According to RPBE on r2SCAN geometries, titanium diffusion via vacancies in IrSi in Pnma, orthorhombic (substitutional on the Ir site, paired with an Ir vacancy, b < a < c setting) (remark: the same calculation in r2SCAN missed its lab check; an upper bound) has an E_a for diffusion at constant c_v of 2.74 eV.

At the rev-vdW-DF2 level, N(CH3)2(a) → CH3NCH2(a) + H(a) on the Al-terminated (10-11) face of Ni2Al3 (remark: this method missed its lab check; the barrier may be too low, as DFT didn't follow the whole path) shows a barrier height from the adsorbed reactant to the transition state of 1.07 eV.